Within r2SCAN meta-GGA, a Ga atom (bonded to 4 O; 3.72 Å from the defect) at interstitial H (charge -1; as H on metal; nearest metals In at 1.8 Å, Zn at 2.1 Å, In at 2.8 Å, Ga at 3.1 Å and Zn at 3.3 Å) in amorphous InGaZnO4 quenched at 270 K/ps (remark: such values missed their lab check; a learned potential made the glass; usually not the lowest form at this charge; includes a lasting rearrangement of the glass) is found to have a ⁷¹Ga NMR quadrupolar coupling parameter C_Q of 17.4 MHz and an EFG asymmetry parameter η of 0.56.